Compound & Space group & Case & Functional & Result \\
\hline
CsHO & Cmc2$_{1}$, no. 36 & -1.5% biaxial strain in the (001) plane & DFT-LDA & energy relative to the unstrained structure 1.168 meV per atom; direction-averaged in-plane stress σ$_{ip}$ (positive for tension) -0.767 GPa \\
beta-mercury sulfide & F$\bar{4}$3m, no. 216 & +2% biaxial strain in the (001) plane & PET-OMAD-S+D3(BJ) (machine-learned potential) & energy relative to the unstrained structure 1.629 meV per atom; direction-averaged in-plane stress σ$_{ip}$ (positive for tension) 0.523 GPa \\
Cu$_{2}$CdGeSe$_{3}$Te & Cm, no. 8 & +1% uniaxial strain along [010], other dimensions held & MACE-MPA-0 (machine-learned potential) & energy relative to the unstrained structure 0.619 meV per atom; uniaxial stress σ (positive in tension) 0.776 GPa \\
hafnium trisulfide (HfS$_{3}$) & P2$_{1}$/m, no. 11 & +1% uniaxial strain along [100] & PET-OMat-S+D3(BJ) (machine-learned potential) & energy relative to the unstrained structure 0.708 meV per atom; uniaxial stress σ (positive in tension) 1.123 GPa \\
CsPdBr3 & C2/m & +3% biaxial strain in the (100) plane & r2SCAN+D3(BJ)-ATM & energy relative to the unstrained structure 2.859 meV per atom; direction-averaged in-plane stress σ$_{ip}$ (positive for tension) 0.386 GPa \\
cubic barium zirconate & - & +2% uniaxial strain along [001], other dimensions held & DFT (r2SCAN) & energy relative to the unstrained structure 5.529 meV per atom; uniaxial stress σ (positive in tension) 5.746 GPa \\
ZrPtSSe$_{3}$ & P3m1, no. 156 & +1.5% biaxial strain in the (0001) plane & r2SCAN+D3(BJ) & energy relative to the unstrained structure 5.295 meV per atom; direction-averaged in-plane stress σ$_{ip}$ (positive for tension) 2.431 GPa \\
CuAu-ordered CuInS2 & P-4m2 & +1% biaxial strain in the (100) plane & DFT (PBEsol) & energy relative to the unstrained structure 1.644 meV per atom; direction-averaged in-plane stress σ$_{ip}$ (positive for tension) 1.272 GPa \\